Formula & Symmetry & System & Method & Result \\
\hline
Ga$_{5}$InN$_{6}$ & #146 & - & PBE+D3(BJ) & calculated band gap 1.28 eV \\
ZrFe$_{2}$SrO$_{6}$ & #155 & - & PBE & largest on-site spin moment 3.711 μ_B \\
Co$_{3}$Ru$_{5}$MoNb$_{3}$ & #25 & +2% uniaxial strain along [001] & PBE & N(E) within ~0.4 eV of E$_{F}$ 1.077 states/eV per atom; elastic strain energy 2.948 meV atom⁻¹; uniaxial stress (tension positive) 3.905 GPa \\
L12 NiFe$_{3}$ & - & +1% uniaxial strain along [001], other dimensions held & PBEsol & net magnetic moment μ 1.55 Bohr magnetons per atom \\